Vacancy-mediated Mn diffusion in AlRh (Pm-3m) (on Rh's site, paired with a vacancy of Rh, rich limits set by the pure elements or spontaneous vacancies, ignoring other compounds) was studied in r2SCAN (remark: this method missed its lab check; an upper bound; diffusion in real samples may be far faster), where its Rh-rich activation energy for diffusion via equilibrium vacancies equals 5.26 eV and its Al-rich activation energy for diffusion via equilibrium vacancies equals 3.48 eV.
Vacancy-mediated Li diffusion in CZr (Fm-3m) (on Zr's site, paired with a vacancy of Zr, rich limits set by the pure elements or spontaneous vacancies, ignoring other compounds) was studied in PBEsol on r²SCAN geometries (remark: the same calculation in r2SCAN missed its lab check; diffusion in real samples may be far faster), where its Zr-rich activation energy for diffusion via equilibrium vacancies equals 9.42 eV and its C-rich activation energy for diffusion via equilibrium vacancies equals 8.45 eV.
Vacancy-mediated Ag diffusion in B2Hf (P6/mmm) (on Hf's site, paired with a vacancy of Hf, rich limits set by the pure elements or spontaneous vacancies, ignoring other compounds) was studied in RPBE on r²SCAN geometries (remark: the same calculation in r2SCAN missed its lab check; may not be converged with the cell's size; diffusion in real samples may be far faster), where its Hf-rich activation energy for diffusion via equilibrium vacancies equals 9.24 eV and its B-rich activation energy for diffusion via equilibrium vacancies equals 6.30 eV.
Vacancy-mediated Pt diffusion in NiSi2 (Fm-3m) (on Si's site, paired with a vacancy of Si, rich limits set by the pure elements or spontaneous vacancies, ignoring other compounds) was studied in optB86b-vdW on r²SCAN geometries (remark: the same calculation in r2SCAN missed its lab check; a lower, disordered structure isn't counted; may not be converged with the cell's size; an upper bound; diffusion in real samples may be far faster), where its Ni-rich activation energy for diffusion via equilibrium vacancies equals 2.01 eV and its Si-rich activation energy for diffusion via equilibrium vacancies equals 2.50 eV.
Within PBEsol on r²SCAN geometries, vacancy-mediated In diffusion in AlCV2 (P6_3/mmc) (on Al's site, paired with a vacancy of Al) (remark: the same calculation in r2SCAN missed its lab check; diffusion in real samples may be far faster) is found to have an activation energy of diffusion with equilibrium vacancies, referenced to bulk Al of 3.56 eV.
Within optB86b-vdW on r²SCAN geometries, vacancy-mediated Li diffusion in CTi (Fm-3m) (on Ti's site, paired with a vacancy of Ti, rich limits set by the pure elements or spontaneous vacancies, ignoring other compounds) (remark: the same calculation in r2SCAN missed its lab check; a lower path may be missing; diffusion in real samples may be far faster) is found to have a Ti-rich activation energy for diffusion via equilibrium vacancies of 8.49 eV and a C-rich activation energy for diffusion via equilibrium vacancies of 7.63 eV.
Within RPBE on r²SCAN geometries, Au migration by the vacancy mechanism in Pd2Si (P-62m) (on Pd's site, paired with a vacancy of Pd, rich limits set by the pure elements or spontaneous vacancies, ignoring other compounds) (remark: the same calculation in r2SCAN missed its lab check; diffusion in real samples may be far faster) is found to have a Pd-rich activation energy for diffusion via equilibrium vacancies of 2.35 eV and a Si-rich activation energy for diffusion via equilibrium vacancies of 1.36 eV.
Ga migration by the vacancy mechanism in Os (P63/mmc) (on Os's site, paired with a vacancy of Os) was studied in optB86b-vdW on r²SCAN geometries (remark: the same calculation in r2SCAN missed its lab check on differences between solutes), where its intrinsic diffusion activation energy (equilibrium vacancies) equals 5.73 eV and its E_a for diffusion at constant c_v equals 2.42 eV.
Within optB86b-vdW on r²SCAN geometries, vacancy-mediated Be diffusion in RuTi (Pm-3m) (on Ru's site, paired with a vacancy of Ru, rich limits set by the pure elements or spontaneous vacancies, ignoring other compounds) (remark: the same calculation in r2SCAN missed its lab check; a structure wasn't relaxed in its final electronic state; an upper bound; diffusion in real samples may be far faster) is found to have a Ru-rich activation energy for diffusion via equilibrium vacancies of 6.43 eV and a Ti-rich activation energy for diffusion via equilibrium vacancies of 4.90 eV.
Mo migration by the vacancy mechanism in Au (Fm-3m) (on Au's site, paired with a vacancy of Au) was studied in RPBE on r²SCAN geometries (remark: the same calculation in r2SCAN missed its lab check on differences between solutes), where its intrinsic diffusion activation energy (equilibrium vacancies) equals 1.46 eV and its E_a for diffusion at constant c_v equals 1.17 eV.
Vacancy-mediated Be diffusion in Al2Pt (Fm-3m) (on Al's site, paired with a vacancy of Al, rich limits set by the pure elements or spontaneous vacancies, ignoring other compounds) was studied in PBEsol on r²SCAN geometries (remark: the same calculation in r2SCAN missed its lab check; diffusion in real samples may be far faster), where its Pt-rich activation energy for diffusion via equilibrium vacancies equals 2.07 eV and its Al-rich activation energy for diffusion via equilibrium vacancies equals 3.37 eV.
Within PBEsol on r²SCAN geometries, vacancy-mediated Mn diffusion in IrSi (Pnma) (on Ir's site, paired with a vacancy of Ir, axes b < a < c, rich limits set by the pure elements or spontaneous vacancies, ignoring other compounds) (remark: the same calculation in r2SCAN missed its lab check; diffusion in real samples may be far faster) is found to have an Ir-rich activation energy for diffusion via equilibrium vacancies of 4.59 eV and a Si-rich activation energy for diffusion via equilibrium vacancies of 3.13 eV.